Within DFT-r2SCAN, a (11-20) film of Au1 Ba1 Sn1 (about 12 Å thick, with Ge for the outermost Sn) is found to have a work function of 3.25 eV.